Calculated properties

compound  space group  system  functional  computed maximum gap around the Fermi energy [eV]
Pb$_4$Se$_5$Sn  C2/m, #12  neutral Se$_{Pb}$ defect (site 1 of 2), 30-atom cell  hybrid DFT (HSE06)  0.377